Nb₂CrMn [P4/mmm]; r2SCAN+rVV10; density of states within about 0.4 eV of the Fermi level 0.683 states/eV per atom